Within RPBE-D3//r²SCAN+rVV10, InMe3 adsorbed on fluorinated α-Al2O3(0001), with 15.3 bridging F per nm² (molecularly adsorbed at 0.73 per nm²) (remark: not checked against measurements) is found to have an adsorption energy, defined as E(adsorbate/surface) − E(surface) − E(free adsorbate) of -0.48 eV.